DFT results

Formula; Space group; System; Theory; Remark; Surface formation energy [J/m2]
Mg8ScPt6; R-3; (0001) surface, 10.8 Å film; PET-OMAD-S (machine-learned potential); -; 0.89
Ba2RhNi2; R-3m, rhombohedral; (10-10)-oriented surface, 3.7 Å film; r²SCAN; doubtful: a label or description may not fit the structure that was computed; 0.69
Y3Sn7; Cmmm, orthorhombic; (100)-oriented surface, 8.7 Å film; GGA-PBEsol; -; 0.86
KTlCl4; I4_1/a, tetragonal; (001)-oriented surface, 11.3 Å film; PET-OMAD-S (machine-learned potential); -; 0.07
AgCrTe2; R-3m, rhombohedral; (11-20)-oriented surface, 7.9 Å film; MACE-MPA-0 (machine-learned potential); -; 0.38
SrMg2P2O8; P-3, trigonal; (10-11)-oriented surface, 7.8 Å film; HSE; -; 0.46
HfNiGe; Pnma, orthorhombic; (010)-oriented surface, 3.8 Å film; GGA-PBEsol; -; 2.12
BaScAuS3; P21/m; (010) surface, 7.8 Å film; HISS; doubtful: it includes the strain energy of another functional's geometry; 0.39